Computed values

## Rh(EtCp)(CO)2 adsorbed on Rh(111)
rev-vdW-DF2 results
minimum Rh-Rh bond length between adsorbate and surface: 2.64 Å
smallest bond length between C of the adsorbate and Rh of the surface: 1.93 Å
length of the longest C-C bond within the adsorbed species: 1.53 Å
largest Rh-C bond length inside the adsorbate: 2.31 Å
r(C–O) within the adsorbate: 1.18 Å